DFT results

When CH3OH on PF3/Rh(111) at a precoverage of 3.0 PF3/nm² (slab area 1.01 × 10⁻¹⁴ cm² per cell) is calculated with rev-vdW-DF2, the nearest surface Rh distance from adsorbate O is 2.23 Å, the adsorbate C–H bond length is 1.10 Å, the adsorbate C–O bond length is 1.45 Å and the adsorbate O–H bond length is 0.98 Å.